Simulation summary

Task: estimate the RPBE ΔSCF on r²SCAN+rVV10 geometries result for a surface Cu atom (bonded to 9 Cu, and to Zn of the adsorbate; level with the adsorbate-free surface's top heavy atom; one of 3 alike) beside intact adsorbed ZnCl2 on clean Cu(111) surface (surface coverage 1.14 nm⁻²) (remark: its lab check passed, but had no case like this; at best metastable, as a reacted form is lower).
Answer: Cu 2p3/2 core-electron binding energy (CEBE) from E<sub>F</sub> on a scale anchored to one measured line 932.72 eV and Cu 2p3/2 core-level shift with respect to the substrate line -0.09 eV